First-principles data

[HSE06 hybrid DFT] InOsO4 (space group I41md): enthalpy of formation = -1.19 eV per atom
[r2SCAN+rVV10] GeIrF8 (space group Pc): enthalpy of formation = -2.08 eV per atom
[r2SCAN meta-GGA] CoGa4 (space group I4/mmm): enthalpy of formation = -0.08 eV per atom
[r2SCAN meta-GGA] NaSbO3 (space group Ima2), no spin: enthalpy of formation = -1.43 eV per atom
[r2SCAN meta-GGA] Mn3FeAl11 (space group P1): enthalpy of formation = -0.22 eV per atom
[r2SCAN+rVV10] NbSbSe4 (space group P-1): enthalpy of formation = -0.60 eV per atom
[r2SCANh] InCrMo2O6 (space group R3): enthalpy of formation = -1.95 eV per atom
[r2SCAN meta-GGA] Fe5B2Sb (space group I4/mcm): enthalpy of formation = -0.02 eV per atom